First-principles data

## unsupported 8-cation-layer (011) slab cleaved from ferroelectric o-Hf₀.₅Zr₀.₅O₂ (Pca21), polarized along c, alternating planes of hafnium and zirconium, 3 oxygen per 37 Å² of each face exchanged one-to-one for NH
r²SCAN+rVV10 results
remark: not checked against measurements; includes the effect of the field from its faces' net charge; it may have no barrier to the lower form; only metastable
surface excess energy per unit area, averaged over the top and bottom surfaces and referenced to the crystal and free NH₃ and H₂O at 0 K: 3.314 J/m^2
ΔE vs. bulk m-phase (P21/c) and free NH₃ and H₂O at 0 K: 1007.9 meV per cation
energy relative to the most stable structure found for this film: 9 meV per cation

## unsupported 2-cation-layer (001) slab cleaved from ferroelectric o-ZrO₂ (Pca21), polar axis ∥ c, H₂O coverage of 2 per 27 Å² cell on each face, face signs from as-cut P
HSE06 on r²SCAN+rVV10 geometries results
remark: not checked against measurements; the film left that phase as it relaxed, and what it became depends on the search
slab energy in excess of the bulk crystal and free H₂O at 0 K, divided by the total area of both surfaces: -0.122 J/m^2
formation energy relative to monoclinic P21/c bulk and gas-phase H₂O at 0 K: -39.0 meV per cation